Simulation summary

Calculations on wurtzite Al0.67Sc0.33N with Gd on 8.33% of the cation sites (stress-free, one quasi-random Al28Sc16Gd4N48 cell, uniform polarization reversal through the layered hexagonal structure) with DFT (r2SCAN) (remark: not checked against measurements) yield a switching barrier of 115.6 meV per formula unit and an energy of the reversed state relative to the start, with the dopants left in place of 4.9 meV per formula unit.
Calculations on polar orthorhombic (Pca21) Hf0.5Zr0.5O2 ((001) film with ε_xx = ε_yy = 0% in the film plane, one Hf16Zr16O64 SQS supercell, all polar units switched together via the tetragonal phase) with DFT (r2SCAN) (remark: not checked against measurements) yield a switching barrier of 63.1 meV per formula unit and a spontaneous polarization (half the charge switched along c) of 52.0 μC/cm².
Calculations on zinc- and tungsten-codoped wurtzite AlN, with 25% and 8.33% of cation sites occupied, respectively (zero stress, single Al32Zn12W4N48 SQS, lowest-energy unconstrained switching path found, 48 f.u. reversed) with DFT (r2SCAN) (remark: not checked against measurements) yield a switching barrier of 83.2 meV per formula unit.
With r²SCAN+rVV10, we obtain for polar Pca2₁ HfO2 with cation-site fractions of 6.25% La and 6.25% Nb (stress-free, single Hf28La2Nb2O64 special quasirandom structure, collective polarization reversal through the nonpolar tetragonal intermediate) (remark: not checked against measurements; the tetragonal structure is distorted) a switching barrier of 54.7 meV per formula unit, an energy of the reversed state relative to the start, with the dopants left in place of -5.6 meV per formula unit and a spontaneous polarization (half the charge switched along c) of 52.3 μC/cm².
Calculations on Co-substituted polar orthorhombic Hf0.5Zr0.5O2 with Co on 3.12% of cation sites and 1.56% of the O sites vacant to compensate it (no applied stress, one quasirandom Zr16Hf15CoO63 supercell, single-domain homogeneous reversal, Pbcm-mediated, O crossing from one side of the cation planes to the other) with DFT (PBEsol) (remark: not checked against measurements) yield a switching barrier of 143.3 meV per formula unit, an energy of the reversed state relative to the start, with the dopants left in place of 0.4 meV per formula unit and a spontaneous polarization (half the charge switched along c) of 66.3 μC/cm².
With HSE06 on r²SCAN+rVV10 geometries, we obtain for polar Pca2₁ HfO2 with cation-site fractions of 6.25% Y and 6.25% Ta (zero stress, single Hf28Y2Ta2O64 SQS cell, homogeneous polarization switching with polar and spacer layers interchanged) (remark: not checked against measurements; may be too low, as this method's own top may lie elsewhere; another path to the same state is lower) a switching barrier of 36.7 meV per formula unit.
Calculations on polar orthorhombic Hf0.5Zr0.5O2 doped with 6.25% Al (cation-site basis) with both compensating (1.56%) and uncompensated (1.56%) vacancies on the O sites (zero stress, single Hf15Zr15Al2O62 SQS, lowest-energy unconstrained switching path found, 32 f.u. reversed) with r²SCAN+rVV10 (remark: not checked against measurements; the saddle is unconfirmed; a path that begins at a vacancy wasn't tried) yield a switching barrier of 62.5 meV per formula unit.
Calculations on Sc-substituted polar orthorhombic Hf0.5Zr0.5O2 with Sc on 6.25% of cation sites and 1.56% of the O sites vacant to compensate it ((001) film, +3% biaxial strain, Hf15Zr15Sc2O63 SQS cell, homogeneous polarization switching with polar and spacer layers interchanged) with DFT (LDA) (remark: not checked against measurements; probably an upper bound) yield a switching barrier of 12.7 meV per formula unit.
Calculations on La-substituted polar orthorhombic Hf0.5Zr0.5O2 with La on 6.25% of cation sites and 1.56% of the O sites vacant to compensate it ((111) thin film, +2% epitaxial strain, one Hf15Zr15La2O63 SQS supercell, lowest unconstrained path found for ferroelectric switching of 32 f.u.) with r²SCAN+rVV10 (remark: not checked against measurements) yield a switching barrier of 17.8 meV per formula unit.
With HSE06 on r²SCAN+rVV10 geometries, we obtain for polar orthorhombic (Pca21) Hf0.5Zr0.5O2 with Ce on 6.25% of the cation sites ((111) film with ε_xx = ε_yy = +1% in the film plane, one Hf15Zr15Ce2O64 SQS supercell, all polar units switched together via the tetragonal phase) (remark: not checked against measurements) a switching barrier of 45.3 meV per formula unit.
Calculations on Sr-substituted polar orthorhombic ZrO2 with Sr on 3.12% of cation sites and 1.56% of the O sites vacant to compensate it ((001) thin film, +1% epitaxial strain, one Zr31SrO63 SQS supercell, lowest unconstrained path found for ferroelectric switching of 32 f.u.) with DFT (r2SCAN) (remark: not checked against measurements) yield a switching barrier of 23.8 meV per formula unit.
With DFT (PBEsol), we obtain for polar orthorhombic (Pca21) ZrO2 with La on 6.25% of the cation sites and Nb on 6.25% of the cation sites (stress-free, one quasi-random Zr28La2Nb2O64 cell, uniform polarization reversal through the tetragonal structure) (remark: not checked against measurements; probably an upper bound) a switching barrier of 23.2 meV per formula unit.